Simulation summary

Formula & System & Theory & Remark & Mean position of the minority-spin Mn d resonance in the conduction band with respect to the valence band top [eV] & Minority-spin Mn d resonant band minimum in the conduction band relative to the VBM [eV] & top of the minority-spin-channel Mn d band inside the conduction band, referenced to the VBM [eV] & Occupied fraction of the Mn d-derived minority-spin level inside the conduction band [%] & Mn weight of the minority-spin Mn d level in the CB [%] \\
\hline
4H-SiC:Mn (P63mc, [Mn] = 1.3×10²¹ cm⁻³, 2.78% of Si sites) & periodic array of neutral dopants, site beside 4 C (quasi-cubic), at the undoped r2SCAN lattice, site symmetry 3m, no spin-orbit coupling & TASK on r2SCAN geometries & not checked against measurements; another form is close in energy, and other methods may prefer it & 3.49 & 2.90 & 4.93 & 0.0 & 67 \\